Q: What does GGA-PBEsol give for a (110) slab of Au6Ag2Ge in Cmmm (13.8 Å thick film)?
A: The density of states within about 0.2 eV of the Fermi level is 0.366 states/eV per atom.

Q: What does rVV10 give for TiMo2S5Se in Cm?
A: The density of states within about 0.2 eV of the Fermi level is 0.444 states/eV per atom.

Q: What does N12 give for Rh5Sn in Cmmm?
A: The density of states within about 0.2 eV of the Fermi level is 1.266 states/eV per atom.

Q: What does GGA-PBEsol give for CaGa4 in C2/m?
A: The density of states within about 0.2 eV of the Fermi level is 0.178 states/eV per atom.

Task: estimate the HSE result for a (10-10) slab of CrPdP in P-62m (10.9 Å thick film).
Answer: density of states within about 0.2 eV of the Fermi level 0.213 states/eV per atom, spin polarisation near the Fermi level 13.53 % and largest spin moment on one atom 3.570 μB

Q: What does MS-PBEl give for a (100) slab of BaPd4Ge4 in I4/m (8.6 Å thick film)?
A: The density of states within about 0.2 eV of the Fermi level is 0.348 states/eV per atom.

Q: What does BEEF-vdW give for a (110) slab of Ti3MoRu2 in P4/mmm (8.7 Å thick film)?
A: The density of states within about 0.2 eV of the Fermi level is 0.958 states/eV per atom.

Q: What does HSE give for a (10-10) slab of La6RuSn2 in P-62m (14.5 Å thick film)?
A: The density of states within about 0.2 eV of the Fermi level is 0.764 states/eV per atom.

Q: What does r²SCAN give for the (010) surface of Pt5In in Cmmm (11.9 Å film)?
A: The density of states within about 0.2 eV of the Fermi level is 0.898 states/eV per atom.

Task: estimate the r²SCAN result for In4GeS3 in I4/mmm.
Answer: density of states within about 0.2 eV of the Fermi level 0.250 states/eV per atom

Task: estimate the HSE result for the (110) surface of La4Ag3Cu in P4/mmm (13.1 Å film) (remark: doubtful).
Answer: density of states within about 0.2 eV of the Fermi level 0.727 states/eV per atom

Q: What does r²SCAN give for a (101) slab of Ti4CoBi2 in I4/mcm (8.7 Å thick film)?
A: The density of states within about 0.2 eV of the Fermi level is 1.017 states/eV per atom.

Q: What does N12 give for a (101) slab of V8Sn in I4/mmm (5.8 Å thick film)?
A: The density of states within about 0.2 eV of the Fermi level is 1.436 states/eV per atom.

Task: estimate the DFT-LDA result for a (101) slab of TaIr4Al5 in P4/mmm (8.7 Å thick film).
Answer: density of states within about 0.2 eV of the Fermi level 0.424 states/eV per atom

Q: What does HSE give for LuNiAl2 in Cmcm?
A: The density of states within about 0.2 eV of the Fermi level is 0.315 states/eV per atom.

Q: What does r²SCAN give for Rh2ZnB in Cmcm?
A: The density of states within about 0.2 eV of the Fermi level is 0.328 states/eV per atom.